| Formula | System | Theory | Remark | Result |
|---|---|---|---|---|
| fluorinated α-Al2O3(0001) with 10.2 F/nm² | ligand transfer F* + SiCl4 → Cl* + SiFCl3, which hands Cl to a top Al atom (originally bonded to 2 O and 2 F), 1.37 nm² surface cell | HSE06-D3(BJ)//r2SCAN+rVV10 | r2SCAN+rVV10 missed its lab check on barriers; the starting site has a lower form | Ea from the adsorbed state 0.49 eV; ETS − E_separated reactants 0.08 eV; reverse reaction barrier with the products still adsorbed 0.97 eV; effective barrier including desorption, defined as the largest rise from any state to a later state 0.54 eV |
| amorphous Si3N4 with 4.3 NH2 and 4.3 NH per 100 Å² of surface | reaction N-H* + Ru(PhEt)(Et-chd) → N-Ru(Et-chd)(PhEt·H)* (Ru(PhEt)(Et-chd) = (1-ethyl-1,4-cyclohexadiene)(ethylbenzene)ruthenium) at a full inhibitor layer of acetylacetone (enol) (bound by Hacac + NH2* → C5H7O2* + NH3; 3.4 per nm²), 1.16 nm² supercell | HSE06-D3(BJ)//r2SCAN+rVV10 | not checked against measurements; crowded by its periodic images; from a constrained structure, not a true saddle; its edge-sharing tetrahedra may be unusually reactive; one patch of a glass that a learned potential made; the slab has a lower form | activation barrier relative to the adsorbed state 8.68 eV |
| amorphous-phase SiO2, θ(F) = 4.1 nm⁻² | ligand transfer F* + Si(CH3)4 → CH3* + SiF(CH3)3, which hands CH3 to a top Si atom (originally bonded to 3 O and 1 F), 1.45 nm² surface cell | HSE06-D3(BJ)//r2SCAN+rVV10 | r2SCAN+rVV10 missed its lab check on barriers; one patch of a glass that a learned potential made | Ea from the adsorbed state 2.69 eV; ETS − E_separated reactants 2.13 eV; reverse reaction barrier with the products still adsorbed 2.64 eV; effective barrier including desorption, defined as the largest rise from any state to a later state 2.69 eV |
| Si(100)-(2×1) passivated with one Cl per dimer atom (two per dimer) | etch step (*Si)2(*SiCl)SiCl + HCl(g) → (*Si)(*SiCl)SiCl2 + *SiH (HCl breaking the Si-Si back bond), 1.18 nm² surface cell | ωB97M-V//r2SCAN+rVV10 with a CCSD(T) cluster correction | r2SCAN+rVV10 missed its lab check on barriers | Ea from the adsorbed state 1.90 eV; ETS − E_separated reactants 1.74 eV; activation barrier in the reverse direction 1.59 eV; maximum energy climb along the reaction path, from any state to a later one 1.90 eV |
| otherwise hydrogen-terminated silicon (001)-(2×1) with one germanium atom just below the adsorption site | reaction SiHCl3(g) → SiHCl2* + Cl* (dissociative adsorption) at the two atoms of one dimer (bare Si and bare Si), 2.36 nm² surface cell | rev-vdW-DF2//r2SCAN+rVV10 | r2SCAN+rVV10 missed its lab check on barriers | Ea from the adsorbed state 0.19 eV; ETS − E(separated reactants) -0.16 eV; ΔE‡_rev 2.10 eV; overall barrier height, largest energy difference between any state and a later, higher one 0.19 eV |
| bare (110) face of molybdenum | reaction MeSH → CH3S* + H* (by C-H scission; MeSH = methanethiol), 1.12 nm² supercell | RPBE//r2SCAN+rVV10 | r2SCAN+rVV10 missed its lab check on barriers | activation barrier relative to the adsorbed state 0.89 eV; energy of the transition state with respect to the separated reactants 0.02 eV |
| Cl-terminated Ge(111) | reaction PH3(g) + Cl* → PH2* + HCl(g) (exchange with a surface group; the two bonds swap partners) at a surface Ge atom, 1.25 nm² surface cell | rev-vdW-DF2//r2SCAN+rVV10 | not checked against measurements; a higher saddle may lie on the way; the saddle covers only a later part of the step | Ea from the adsorbed state 1.30 eV; ETS − E(separated reactants) 1.19 eV; reverse activation barrier measured from the adsorbed final state 1.25 eV; energetic span of the reaction path, desorption included (largest rise from any state to a later one) 1.30 eV |
| amorphous phase of CaMgSi2O6 | reaction Mg-O + H2O → Mg-OH + H-O of one molecule with one Mg-O bond, at one 2.01 Å bond picked as typical, with the attacked Mg bonded to 6 O, and the leaving O to 1 Si, 2 Mg and 1 Ca at angles of 100°, 110° and 126° to the bond | rev-vdW-DF2 on r2SCAN+rVV10 geometries | barely checked against measurements; a learned potential made the glass; other bonds change too; probably about 0.2 eV too low, to judge by coupled cluster on molecules; the search is unsure in glasses with a metal; includes the molecule's move from another atom, where it may react more easily; the attacked bond doesn't fully break | activation energy relative to the molecule's lowest-energy state next to the bond 1.13 eV |
| amorphous TiO2 with 4.1 OH per 100 Å² of surface | reaction C6H6N* + H* → aniline at a full inhibitor layer of aniline (bound by aniline + OH* → C6H6N* + H2O; 2.7 per nm²), 1.46 nm² supercell | r2SCAN+rVV10 | this method missed its lab check on layers' densities and losses; one patch of a glass that a learned potential made | activation energy 0.55 eV; energy of reaction to the adsorbed products -0.29 eV; reaction energy after desorption of the gaseous product 1.14 eV; gaseous product desorption energy 1.43 eV |
| amorphous InGaZnO4 with 6.9×10¹⁴ OH/cm² | reaction O-H* + In(acac)3 → O-In(acac)2* + Hacac (first ligand exchange), 1.16 nm² surface cell | r2SCAN+rVV10 | this method missed its lab check on barriers; crowded by its periodic images; one patch of a glass that a learned potential made | Ea from the adsorbed state 0.61 eV; ETS − E(separated reactants) -1.36 eV; reverse activation barrier measured from the adsorbed final state 0.04 eV |
| clean GaAs(110) | reaction SiH4(g) → SiH3* + H* (dissociative adsorption; SiH3 goes to the As atom and H to the Ga atom) at two bonded surface atoms (bare Ga and bare As), 1.35 nm² cell | rev-vdW-DF2//r2SCAN+rVV10 | r2SCAN+rVV10 missed its lab check on barriers; a lower path may exist | Ea from the adsorbed state 1.22 eV; ETS − E(separated reactants) 0.93 eV; ΔE‡_rev 1.43 eV; overall barrier height, largest energy difference between any state and a later, higher one 1.22 eV |
| H-precovered 4H-SiC(000-1) surface with bilayer steps, bare only where the reaction needs open sites | reaction Cl* + H* → HCl(g) (recombinative desorption) at an atom of a step's edge and the lower terrace's nearest (Si-Cl and C-H), 2.62 nm² surface cell | RPBE//r2SCAN+rVV10 | r2SCAN+rVV10 missed its lab check on barriers; the saddle may be that of another motion | activation barrier 3.79 eV; reverse activation barrier measured from the adsorbed final state 0.00 eV; energetic span of the reaction path, desorption included (largest rise from any state to a later one) 3.90 eV |
| amorphous HfO2 with 6.7 OH per nm² | reaction [C6H5N]H* + Hf(NEtMe)4 → [C6H5N]Hf(NEtMe)3* + HNEtMe (Hf(NEtMe)4 = tetrakis(ethylmethylamido)hafnium) at a full inhibitor layer of aniline (bound by aniline + OH* → C6H6N* + H2O; 4.2 per nm²), less one molecule per cell,, 1.19 nm² cell | HSE06-D3(BJ)//r2SCAN+rVV10 | not checked against measurements; crowded by its periodic images; one patch of a glass that a learned potential made | activation barrier relative to the adsorbed state 1.16 eV |
| AlN(10-10) passivated with one NH2 group per top-layer Al and one H atom per top-layer N | reaction N-H* + GaMe3 → N-GaMe2* + CH4 (first ligand exchange), 0.93 nm² supercell | HSE06-D3(BJ)//r2SCAN+rVV10 | r2SCAN+rVV10 missed its lab check on barriers | activation energy Ea measured from the adsorbed state 1.45 eV; barrier height measured from the separated reactants 0.32 eV; E(TS) − E(adsorbed products) 1.13 eV |
| bare (0001) face of ruthenium | reaction toluidine → C7H8N* + H* (by N-H scission; toluidine = p-toluidine), 1.01 nm² supercell | rev-vdW-DF2//r2SCAN+rVV10 | r2SCAN+rVV10 missed its lab check on barriers | activation barrier relative to the adsorbed state 0.92 eV; energy of the transition state with respect to the separated reactants -2.22 eV |